Calculated properties

Ti2MoAl3 (100) surface (Cmmm, #65), 8.1 Å slab | HSE12 | E_vac − EF: 4.2 eV
Cu6Al (11-20) surface (R-3m, #166), 6.5 Å slab | PBEsol | E_vac − EF: 4.4 eV
TiMo2 (11-20) surface (P-3m1, #164), 8.8 Å slab | HSE06 | E_vac − EF: 4.5 eV
Au6Ag5In, thin film exposing the (001) face, thickness ≈ 12 Å, indexed as {110} in the underlying tetragonal cell, Pd substituted for the outermost Au | r²SCAN | E_vac − EF: 4.4 eV
La2Sb (101) surface (P4/nmm, #129), 12.3 Å slab | r²SCAN | E_vac − EF: 2.5 eV
Y4CoAg (C2/c), (100) surface, 8.1 Å film | vdW-DF-C09 (remark: doubtful: the cells may differ in a second way, such as a distortion that only some of them made, so their differences needn't come from the stated change) | E_vac − EF: 2.6 eV
Np (100) surface (P4/nmm, #129), 4.6 Å slab | MS-B86bl | E_vac − EF: 3.3 eV
MgHfNiZn (110) surface (F-43m, #216), 4.4 Å slab | HSE06 | E_vac − EF: 4.1 eV
NbMo4 (Fmmm), (010) surface, 4.5 Å film | PBEsol | E_vac − EF: 4.5 eV
Ag6Cu (11-20) surface (R-3, #148), 3.7 Å slab | HSE06 | E_vac − EF: 4.3 eV
Sc4GaAlN2 (11-20) surface (P-6m2, #187), 8.0 Å slab | r2SCAN+SOC | E_vac − EF: 2.7 eV
CoNi2B (Cmcm), (110) surface, 12.9 Å film | PBEsol | E_vac − EF: 4.9 eV
Co2ZnSi (110) surface (P4/mmm, #123), 7.6 Å slab | optPBE-vdW | E_vac − EF: 5.0 eV
WRh5 (010) surface (Amm2, #38), 6.8 Å slab | HSE06 | E_vac − EF: 4.4 eV
La3Si2C2 (I4/mmm), (100) surface, 3.8 Å film | PBEsol | E_vac − EF: 2.4 eV
Ag4CuIn (110) surface (P4/mmm, #123), 8.4 Å slab | PBEsol | E_vac − EF: 4.4 eV